According to LDA, NbWTe4 (space group P-6m2) (remark: doubtful: it includes the strain energy of another functional's geometry) has a formation energy of -0.22 eV/atom.